formula, case, method, remark, result
otherwise clean InP(110), "reaction H2(g) + Cl* → H* + HCl(g) (exchange with a surface group; the molecule's H atom bonds to the surface group's Cl atom, and the rest of the molecule stays on the surface) at a surface In atom, a neighbouring P bears H, 1.47 nm² cell", HSE06-D3(BJ)//r²SCAN+rVV10, not checked against measurements; the products lie above the transition state; the saddle covers only part of the step, "reaction barrier referenced to the starting point of the path 0.55 eV; E_TS relative to separated reactants 0.41 eV; max(E_j − E_i) over all states i and later states j of the reaction path, including the desorbed state 1.38 eV"
Li/Si co-doped rocksalt GaN with 4.17% Li and 8.33% Si on the cation sites, "stress-free, one quasi-random Ga42Si4Li2N48 cell", r²SCAN+rVV10, not checked against measurements, lattice parameter a 4.190 angstrom
monoclinic HfO2(-111) hydroxylated to 2.3 bridged and 2.3 terminal OH groups/nm², "surface Hf atom (bonded to 6 O, and to F of the adsorbate; 1.9 Å below the adsorbate-free surface's top heavy atom) beside intact adsorbed CH2F2, coverage 0.76 per nm²", r²SCAN+rVV10, -, minimum Hf–O bond length 2.01 angstrom; longest Hf-O bond distance 2.23 angstrom; hafnium–fluorine bond distance to the adsorbate 2.37 angstrom
"Ge(111) with a full H monolayer, one per outermost Ge, plus 14.4 adsorbed O per nm²", "removal of one surface atom as GeH(g), 1.25 nm² cell", rev-vdW-DF2//r²SCAN+rVV10, "not checked against measurements; a rebuilt layer, which a real surface needn't reach; an upper bound", "E_rem, lowest value among the sites found, any ligands sourced from the surface 4.09 eV"